YGaSi₂ (P4/mmm) | DFT-PBEsol | θ_D from the mean sound velocity 373.5 K
Hf2Ti2Fe3Ir (P4mm), 2 + 2 superlattice | DFT (LDA) (remark: doubtful) | θ_D from the mean sound velocity 335.9 K
ZrTaC₂ (P3̄m1), m/n superlattice, m = 3, n = 3 | DFT-PBEsol | θ_D from the mean sound velocity 643.1 K
Hf2CuPd (P4mm), 1 + 1 superlattice | PET-OMAD-S (machine-learned potential) | θ_D from the mean sound velocity 272.9 K
ordered In₂Se₀.₅S₀.₅ (R3m), m/n superlattice, m = 1, n = 1 | PET-MAD-S 1.6 (machine-learned potential) | θ_D from the mean sound velocity 182.2 K
Na₂ZnFeF₆ (C2/m), m/n superlattice, m = 1, n = 1 | MACE-MPA-0 (machine-learned potential) | θ_D from the mean sound velocity 331.7 K
HfTiIr (Imma) | PET-OMat-S (machine-learned potential) | θ_D from the mean sound velocity 306.1 K
LiCuAl2Se2S2 (C2), 1 + 1 superlattice | PET-OMat-S (machine-learned potential) | θ_D from the mean sound velocity 333.2 K
Pd3Pt3Cu4 (P2/c), 2 + 2 superlattice | DFT-PBEsol | θ_D from the mean sound velocity 319.9 K
Ti₃GeN (Cmcm) | DFT-PBEsol | θ_D from the mean sound velocity 597.7 K
LaAuAlGa₂ (Imm2) | MACE-MPA-0 (machine-learned potential) | θ_D from the mean sound velocity 267.7 K
BaAuGa (Pnma) | PET-MAD-S 1.6 (machine-learned potential) | θ_D from the mean sound velocity 148.5 K